Computed values

1. amorphous SiO2 surface at a coverage of 4.1 OH per nm², C atom (in a molecule with no bond to the surface; bonded to 2 C and N) of intact adsorbed aniline, θ = 0.69 nm⁻²: HSE06 ΔSCF on r²SCAN+rVV10 geometries (remark: its lab check passed, but had no case like this; one small patch, and a learned potential made the glass; the surface is metastable, as it has a lower form) C 1s XPS binding energy referred to the vacuum level of the surface before adsorption and calibrated to a single measured peak 291.27 eV